First-principles data

HSE06 run on tetragonal CuGa3As2Te2 [P-4m2] finished: formation energy = -0.43 eV per atom
mBEEF run on rhombohedral CdAlSbTe [R3m] finished: formation energy = -0.40 eV per atom
HSE06 run on tetragonal Ag2CuAsSe4 [I-4] finished: formation energy = -0.19 eV per atom
PET-OMat-S (machine-learned potential) run on tetragonal Ta2NbIr [P4/mmm] finished: formation energy = -0.37 eV per atom
MACE-MPA-0 (machine-learned potential) run on Ba2SrRuO6 [R-3] (remark: not the ground state) finished: formation energy = -2.25 eV per atom
LDA run on orthorhombic PbZnS2 [Pmn21] (remark: doubtful: it relaxed to a cell whose proportions differ from the given one's by over 8%) finished: formation energy = -0.66 eV per atom
r²SCAN+D3(BJ)-ATM run on orthorhombic Rb2NbSeBr3Cl2 [Fmm2] (remark: doubtful: it includes the strain energy of another functional's geometry) finished: formation energy = -1.70 eV per atom
AM05 run on tetragonal InNi2Sn [P4/mmm] finished: formation energy = -0.05 eV per atom
r2SCAN run on Nb2W2TiC5 [P3m1] finished: formation energy = -0.25 eV per atom
PBEsol run on hexagonal Fe3GaPb2 [P6/mmm] finished: formation energy = 0.22 eV per atom
HSE06 run on tetragonal LuSbS [I4/mmm] finished: formation energy = -1.41 eV per atom
PBEsol run on tetragonal LiSrSb [P4/nmm] finished: formation energy = -0.97 eV per atom